DFT results

According to r²SCAN+D3(BJ), Al1 Ga1 S3 (Cmc21) has a lattice constant a of 3.595 Å, a lattice constant b of 18.47 Å and a lattice constant c of 5.865 Å.
At the BLYP level, Co1 Ru1 Ta1 Zn1 (F-43m) shows a density of states within about 0.2 eV of the Fermi level of 0.178 states/eV per atom and a mean Fermi velocity of 3.670 10⁵ m/s.
According to r²SCAN+D3(BJ)-ATM, Sn substituting for P (site 3 of 5) in In6Al2P5As3 (P1) (1 in 10) (remark: doubtful) has a net spin moment of the cell of 0.297 μB and a largest spin moment on one atom of 0.048 μB.
According to PET-OMat-S (machine-learned potential), the neutral Pt vacancy in In2 Pd1 Pt2 Ti3 Zn1 (Amm2) (27-atom cell, from the pure elements) (remark: doubtful: it relaxed to a cell whose proportions differ from the given one's by over 8%) has a formation energy of 2.79 eV.
According to DD-r²SCANH, a substitutional O impurity at the N site in Ce1 Li2 N2 (P-3m1) (1 in 12) has a calculated widest gap near the Fermi level of 1.607 eV, a net spin moment of the cell of 1 μB and a largest spin moment on one atom of 0.335 μB.
According to r²SCAN+SOC, the (10-11) surface of Mg2LaAs2 (P-3m1) (10.0 Å film) (remark: doubtful: it includes the strain energy of another functional's geometry) has a surface energy of 1.05 J/m2.
According to TM, a neutral Ga-on-Zr antisite (next to 3 Bi, 2 Ga and 10 Zr) in Zr10Ga3Bi3 (P-62m) (32-atom cell, from the pure elements) (remark: doubtful: it includes the strain energy of another functional's geometry) has a formation energy of 0.83 eV.
According to AM05, a substitutional Ni impurity at the Pt site (site 5 of 5) in Cu3 Pt12 W1 (P4/mmm) (8.33% Ni) has a density of states within about 0.4 eV of the Fermi level of 0.923 states/eV per atom, a spin polarisation near the Fermi level of -4.07 %, a net spin moment of the cell of 0.595 μB and a largest spin moment on one atom of 0.339 μB.
According to hybrid DFT (HSE06), Al3 Ga3 In1 Sb7 (R3m) has a calculated widest gap near the Fermi level of 0.763 eV and a calculated gap between filled and empty levels of 0.763 eV.
According to HSE12s, Au2 Sb1 Sn2(010) surface (Cmc21) (18.8 Å film) has a work function of 4.43 eV.
At the r²SCAN+rVV10 level, the neutral O self-interstitial in Cl3 H4 K1 Mn1 O2 (P-1) (44-atom cell) shows a net spin moment of the cell of 20 μB and a largest spin moment on one atom of 4.410 μB.
According to HISS, F6 Ga1 In1 Mn1(11-20) surface (P312) (8.1 Å film) has an electron affinity of 2.24 eV.
According to hybrid DFT (HSE06), the (010) surface of Y4CoPd (C2/c) (13.1 Å film) (remark: doubtful: it includes the strain energy of another functional's geometry) has a surface energy of 0.82 J/m2.
At the mBEEF level, Ag1 Au2 Mg2 Sc2 Zn1 (P-4m2) shows a density of states within about 0.4 eV of the Fermi level of 0.491 states/eV per atom.
At the PET-OMat-S (machine-learned potential) level, a substitutional Li impurity at the Si site in CsCl-type RuSi (1 in 16) shows a substitution energy of -0.40 eV.
At the DFT (r2SCAN) level, the neutral As vacancy in As1 Nb1 O1 Y1 (P4/nmm) (32-atom cell) shows a mean outward shift of the defect site's first shell of neighbours of -0.041 Å and a largest shift of a host atom of 0.062 Å.